Simulation summary

Nb6MnPd (Pm-3), double counting: fixed, bands: r2scan, kelvin: 600; r²SCAN+DMFT at 600 K with a fixed double counting, paramagnetic; gap in the paramagnetic DMFT spectral function: 0.0 eV; m*/m$_{band}$ (DMFT): 1.20; linear specific-heat coefficient γ (DMFT, per f.u.): 29.0 mJ/(mol K²); maximum single-axis long-lived local moment of the paramagnetic phase from DMFT: 0.90 μ_B; maximum instantaneous local moment along a single axis (DMFT): 2.33 μ_B